PBEsol gives vacancy-compensated Ca-doped wurtzite GaN (Ca on 18.8% of cation sites, vacancies on 6.25% of N sites) (unstressed, disorder represented by a single Ga$_{39}$Ca$_9$N$_{45}$ quasirandom cell) (remark: the same calculation in r2SCAN+rVV10 missed its lab check; the gap is narrow, which makes responses unsure) a high-frequency dielectric constant perpendicular to the c axis of 6.87 and a high-frequency relative permittivity ε$_∞$ along c of 6.98.

r2SCAN+rVV10 predicts that wurtzite GaN with Zn on 8.33% of the cation sites and Hf on 8.33% of the cation sites ((0001) film at +2% biaxial strain, one quasi-random Ga40Zn4Hf4N48 cell) (remark: this method missed its lab check) has a high-frequency dielectric constant perpendicular to the c axis of 5.80 and a high-frequency relative permittivity ε$_∞$ along c of 5.91.

LDA gives wurtzite GaN with Be on 16.7% of the cation sites and Hf on 16.7% of the cation sites (stress-free, one quasi-random Ga32Be8Hf8N48 cell) (remark: the same calculation in r2SCAN+rVV10 missed its lab check) a high-frequency dielectric constant perpendicular to the c axis of 6.15 and a high-frequency relative permittivity ε$_∞$ along c of 6.36.

HSE06 predicts that wurtzite Zn0.67Mg0.33O with Be on 4.17% of the cation sites (stress-free, one quasi-random Zn30Mg16Be2O48 cell) (remark: the same calculation in r2SCAN+rVV10 missed its lab check) has a high-frequency dielectric constant perpendicular to the c axis of 3.31 and a high-frequency relative permittivity ε$_∞$ along c of 3.37.

r²SCAN gives wurtzite GaN doped with 16.7% Fe on the cation sites (unstressed, disorder represented by a single Ga$_{40}$Fe$_8$N$_{48}$ quasirandom cell) (remark: the same calculation in r2SCAN+rVV10 missed its lab check; an electronic state is unsure) a high-frequency dielectric constant perpendicular to the c axis of 6.07 and a high-frequency relative permittivity ε$_∞$ along c of 6.29.

r²SCAN gives Ca-Ti co-doped wurtzite GaN with 8.33% Ca and 8.33% Ti on the cation sites ((0001) film, 0% biaxial strain, one Ga$_{40}$Ca$_4$Ti$_4$N$_{48}$ SQS) (remark: the same calculation in r2SCAN+rVV10 missed its lab check) a high-frequency dielectric constant perpendicular to the c axis of 5.76 and a high-frequency relative permittivity ε$_∞$ along c of 5.99.